rhombohedral SrCaNiGa (R3m, rhombohedral)
functional: DFT (r2SCAN)
electron-phonon resistivity at 300 K: 27.5 μΩ-cm

RuNi (P4/nmm)
functional: DFT (PBEsol)
electron-phonon resistivity at 300 K: 9.7 μΩ-cm